[r2SCAN] rutile TiO2, Mo interstitial defect (remark: the spin is unsure; a lower state may be missing; the guest may have taken a host atom's site; this charge state isn't settled): Mo site-projected magnetic moment inside the PAW augmentation sphere, defect charge +5 = 0.49 μB